PBE+D3(BJ) predicts that NbSnS3Se (No. 156) has a formation energy of -0.62 eV per atom.
PBE gives SnSi4C5 (No. 156) a volume of 11.6 Å³ per atom.
PBE predicts that MgCdZn2O4 (No. 156) has a volume of 13.4 Å³ per atom.
WC gives CrCo2Si (No. 225) a density of states within about 0.2 eV of the Fermi level of 0.556 states/eV per atom, a mean Fermi velocity of 1.892 10⁵ m/s, a spin polarisation near the Fermi level of 98.80 % and a largest spin moment on one atom of 1.935 μB.
PBEsol predicts that AgLaNb2O7 (No. 119) (at 2.5 gigapascals) has a lattice constant a of 3.863 Å, a lattice constant c of 20.80 Å, a density of 5.827 g/cm³ and a mean distance to the nearest neighbour of 2.018 Å.
MACE-MPA-0 (machine-learned potential) predicts that LaMnPS (P4/nmm) (at 8 GPa) (remark: doubtful: it relaxed to a cell whose proportions differ from the given one's by over 8%) has a volume of 17.2 Å³ per atom.
PBEsol predicts that Mg2SnSiO6 (No. 146) has a volume of 10.0 Å³ per atom.
LDA predicts that W2TiVO8 (No. 35) has a density of states within about 0.4 eV of the Fermi level of 0.411 states/eV per atom.